r2SCAN+rVV10 run on clean Pt(111), Cl atom (in Cl3MoO; bonded to Mo, and to Pt of the surface; one of 2 alike) of the adsorbed product of the step MoOCl4 → MoOCl3* + Cl*, surface coverage 0.94 nm⁻² (remark: the program warned about the relaxation's electronic state; the product may have lower forms) finished: bond length Cl-Mo = 2.44 Å, bond length Cl-Pt (to the surface) = 2.41 Å, height above the adsorbate-free surface's top heavy atom = 2.5 Å